lithium hydrogen tartrate [P2$_1$] was studied in r2SCAN+rVV10 and r2SCAN, where its single-crystal elastic constant C44 equals 10.6 GPa, its single-crystal elastic constant C55 equals 27.8 GPa, its single-crystal elastic constant C66 equals 8.3 GPa, its single-crystal elastic constant C15 equals -5.7 GPa, its single-crystal elastic constant C25 equals -5.4 GPa and its single-crystal elastic constant C35 equals 20.7 GPa.